First-principles data

1. antifluorite K2Te, under biaxial strain of -2% in the (001) plane: r2SCAN meta-GGA me* 0.31 m0
2. KAg3Br4 in Pm-3m: GGA-PBE me* 0.22 m0
3. antifluorite Li2Se in Fm-3m: GGA-PBEsol me* 0.37 m0
4. half-Heusler TiNiSn: GGA-PBE me* 0.79 m0; vs experiment: electron mass = 1.9 m_e (half-Heusler, polycrystal, 1.3e+19 carriers per cm³, 298 K, density-of-states, derived from Seebeck coefficient and carrier density, minor Ti6Sn5 and Sn phases, Seebeck and Hall)